Simulation summary

Task: estimate the r2SCAN+rVV10 result for Si(100) 2×1 with both atoms of every dimer bearing one H, after 5.1 HF per nm² have adsorbed (1.18 nm² cell) (remark: a rebuilt layer, which a real surface needn't reach; this method missed its lab check on level shifts).
Answer: highest occupied state of the slab's upper half relative to the vacuum level -6.01 eV and conduction band edge of the slab's upper half on the absolute (vacuum) scale -4.34 eV